First-principles data

Within LAK on r²SCAN geometries, an O atom (bonded to 1 In, 1 Ga and 2 Zn; 3.19 Å from the defect) at an O vacancy (charge +2; the missing O was bonded to 1 In, 1 Ga and 1 Zn; nearest metals In at 2.5 Å, Zn at 2.7 Å, Ga at 2.8 Å, Zn at 3.0 Å and In at 3.1 Å) in low-density a-InGaZnO4 (ρ = 5.24 g/cm³) (remark: such values missed their lab check; a learned potential made the glass; the sign means little, as η is near 1) is found to have a quadrupole coupling C_Q of ¹⁷O of 1.46 MHz.

Within r²SCAN+rVV10, a Cl atom (bonded to Ta) of intact adsorbed TaCl5 on clean NiAl(110) slab (adsorbed at an areal density of 1.08/nm²) is found to have a bond length Cl-Ta of 2.37 Å and a height above the adsorbate-free surface's top heavy atom of 4.7 Å.

The reaction Mo(CO)6 → Mo(CO)5* + CO at a full inhibitor layer of hexafluoroacetylacetone (enol) (bound by Hhfac + OH* → C5HO2F6* + H2O; 2.7 per nm²), less one molecule per cell, on amorphous Al2O3 with 7.2 OH per nm² (1.11 nm² cell, gas at 10 Pa) was studied in transition-state theory on r²SCAN+rVV10 (remark: not checked against measurements; an unconfirmed saddle; one patch of a glass that a learned potential made; the slab has a lower form; with estimated vibrations), where its log10 of the prefactor of the reaction from the adsorbed state in s⁻¹ (250 °C) equals 12.3 and its log10 of the rate constant of the reaction from the adsorbed state in s⁻¹ (250 °C) equals -6.9.

a near-interface N dangling bond back-bonded to two Si for Si3N4 on polar GaN faces (2.7 Å into the amorphous Si3N4 from interface 1, the Ga face, (0001), of GaN against Si3N4, total charge 0, reaction: N• + H2 → N-H + H) was studied in r²SCAN+rVV10 + transition-state theory with a kT/h prefactor (remark: one path at one site in one model; the released atom ends up bonded, not free; not checked against measurements), where its log10 of the zero-point-corrected forward rate per second (at 125 °C) equals 10.1, its log10 of the zero-point-corrected forward rate per second (at 400 °C) equals 11.5, its log10 of the zero-point-corrected reverse rate per second (at 125 °C) equals -7.3 and its log10 of the zero-point-corrected reverse rate per second (at 400 °C) equals 1.2.

Within ωB97M-V//ωB97X-D3(BJ), the gas-phase ion-pair formation e⁻ + Ru(MeCp)(NH2) → Ru(MeCp)⁺ + NH2⁻ + e⁻ (remark: not checked against measurements) is found to have a thermochemical threshold energy at 0 K of 8.83 eV.

Within LAK on r²SCAN geometries, an O atom (bonded to 1 In and 3 Ga; 3.98 Å from the defect) at an O vacancy (charge 0; the missing O was bonded to 2 In and 1 Ga; nearest metals In at 1.5 Å, In at 1.8 Å, Ga at 1.9 Å, Ga at 3.5 Å and In at 3.6 Å) in amorphous In-Ga oxide (In:Ga = 2:1) (remark: such values missed their lab check; a learned potential made the glass) is found to have a quadrupole coupling C_Q of ¹⁷O of 2.31 MHz.

Within ωB97M-V//ωB97X-D3(BJ), the gas-phase bond fission of AlCl3(AsH3) yielding AlCl2(AsH3) + Cl (remark: not checked against measurements) is found to have a bond dissociation energy at 0 K of 5.26 eV.

a 6-atom Mo cluster on monolayer 1T-HfS2 (unreacted with the surface) was studied in r²SCAN+rVV10 (remark: this method missed its lab check; rests on an intact structure that is metastable against reacting with the surface; the program warned about an electronic state; the flat form isn't level), where its energy of the heaped or upright form less the flat-lying form equals -1.80 eV.